Simulation summary

orthorhombic SnAu6Mg5 (Cmmm, No. 65) was studied in r²SCAN, where its absorption of a small sphere in water (400 to 700 nm) equals 9.4 μm²/μm³ and its absorption of a small sphere in water (700 to 1350 nm) equals 2.0 μm²/μm³. Within r2SCAN+rVV10, TlBr2 (Pnna) is found to have a mean electron mass of 0.64 electron masses.